DFT results

r2SCAN meta-GGA predicts that As substituting for Pb (9-fold site) in Th5Pb4 (P63/mcm) (1 in 16) has a substitution energy of -1.12 eV.
r2SCAN+rVV10 gives a B substitutional on Se (site 2 of 2) in epsilon-InSe (site fraction 1/16) a substitution energy of 4.79 eV.